Al3PtTi2 (#65) was studied in r2SCAN, where its 11 component of the elastic stiffness tensor in Voigt notation equals 199 GPa, its 12 component of the elastic stiffness tensor in Voigt notation equals 107 GPa, its 13 component of the elastic stiffness tensor in Voigt notation equals 120 GPa, its 22 component of the elastic stiffness tensor in Voigt notation equals 243 GPa, its 23 component of the elastic stiffness tensor in Voigt notation equals 85.6 GPa and its 33 component of the elastic stiffness tensor in Voigt notation equals 230 GPa.